DFT results

crystal & space group & case & functional & remark & result \\
\hline
melilite-type Be$_{2}$GeLa$_{2}$O$_{7}$ & - & 300 K & r2SCAN & - & median free path (heat carriers) 86 nm; median speed (heat carriers) 3.4 km/s; median lifetime (heat carriers) 21 ps \\
tetragonal AgOTeY & P4/nmm & n-type carriers & HSE06 + SOC & - & Seebeck coefficient at 900 K (doping 1e+18 per cm³) -754 μV/K; Seebeck coefficient at 900 K (doping 1e+19 per cm³) -556 μV/K; Seebeck coefficient at 900 K (doping 1e+20 per cm³) -363 μV/K; Seebeck coefficient at 900 K (doping 1e+21 per cm³) -184 μV/K \\
triclinic Al$_{11}$NO$_{15}$ & P1 & - & r2SCAN & - & Frohlich binding (hole) 540 meV; Frohlich binding (electron) 158 meV \\
rhombohedral Au$_{3}$S$_{3}$Sb & R3c & - & r2SCAN & - & highest phonon frequency 358 cm-1; mean phonon frequency 167 cm-1; Debye temperature of the mean phonon frequency 320 K; widest phonon gap 114 cm-1; zero point energy 31.0 meV/atom; isochoric specific heat at 298 K 0.200 J/(g K) \\
orthorhombic GeO$_{4}$Sr$_{2}$ & Pna2$_{1}$ & - & r2SCAN & - & electron Frohlich coupling 2.59; electron polaron binding 130 meV; electron polaron mass 0.70 m_e; hole Frohlich coupling 14.4; mean longitudinal polar phonon 48 meV \\
chalcopyrite AgGaTe$_{2}$ & - & - & r2SCAN+rVV10 & - & percent change of axes for 1 percent of volume (a) 0.31; percent change of axes for 1 percent of volume (c) 0.37 \\
BaSbO2Cl & Cmcm & - & r2SCAN & - & vibrational free energy (50 K) 44 meV/atom; vibrational free energy (100 K) 40 meV/atom; vibrational free energy (200 K) 23 meV/atom; vibrational free energy (298 K) -4 meV/atom; vibrational free energy (600 K) -126 meV/atom; vibrational free energy (1000 K) -345 meV/atom \\
olivine-type Ca$_{2}$S$_{4}$Sn & - & 300 K & r2SCAN+rVV10 & - & median free path (heat carriers) 64 nm; median speed (heat carriers) 2.2 km/s; median lifetime (heat carriers) 23 ps \\
orthorhombic Cs$_{2}$GaLi$_{3}$O$_{4}$ & Ibam & - & HSE06 & - & electronic permittivity 3.12; refractive index 1.77; birefringence 0.024; reflectance below the gap 0.077; electronic polarisability 14.7 Å³ per formula unit \\
AlPO4 & I-4 & holes & r2SCAN + SOC & The holes are so heavy that they may hop rather than move in bands, which the calculation assumes & highest power factor over relaxation time (300 K) 16 ×10¹⁰ W/(m K² s); highest power factor over relaxation time (600 K) 24 ×10¹⁰ W/(m K² s); highest power factor over relaxation time (900 K) 24 ×10¹⁰ W/(m K² s) \\
N-phase NaNbO$_{3}$ & - & n-type carriers & r2SCAN + SOC & - & highest power factor over relaxation time (300 K) 26 ×10¹⁰ W/(m K² s); highest power factor over relaxation time (600 K) 65 ×10¹⁰ W/(m K² s); highest power factor over relaxation time (900 K) 96 ×10¹⁰ W/(m K² s) \\
LaAu3Sc4O12 & Im-3 & at 600 K & r2SCAN & - & cubic forces at classical thermal displacements percent of harmonic 21; four phonon percent of heat carrying phonons scattering 8; tunnelling percent of conductivity 9 \\